First-principles data

With HSE, we obtain for Ga on Zr's site next to N on O's site in monoclinic ZrO2 [P21/c] (charge +1, spin 1/2, on the O site with 3 Zr at a mean 2.09 Å, about C1 symmetry, nucleus: Zr with 6 O at 2.03 to 2.30 Å and 1 N at 2.23 Å, 2.23 Å from the atom with the most spin) (remark: this charge is never the stable one; the isotropic part is numerically unsure by about 3 MHz; the isotropic part lacks core polarization) an isotropic ⁹¹Zr HFCC of 7.68 MHz.

Calculations on an aluminum–fluorine defect pair (Al_{Zr}–F_{O}) in ordered Hf0.5Zr0.5O2 [Pc] (polar orthorhombic phase, Hf and Zr in alternate (001) planes, charge -1, spin 1/2, on the O site with 1 Hf and 2 Zr at a mean 2.11 Å, about C1 symmetry, nucleus: Zr with 7 O at 2.06 to 2.29 Å, 3.49 Å from the atom with the most spin) with r2SCAN on HSE06 geometries (remark: hardly checked against measurements for such a metal; much of the isotropic part may be the PAW potential's error; the isotropic part is numerically unsure by about 3 MHz; the orbital term is left out, and may be large; the isotropic part lacks core polarization; in a test radical the isotropic part was over 25% off the all-electron value) yield an isotropic ⁹¹Zr HFCC of 12.9 MHz.